First-principles data

1. B3-type AlN with cation-site occupancies of 16.7% Sr and 16.7% Si, stress-free, Al32Sr8Si8N48 SQS supercell, one configuration: HSE06 on r2SCAN+rVV10 geometries (remark: this method missed its lab check) calculated VBM–CBM gap (counting any defect levels) 3.03 eV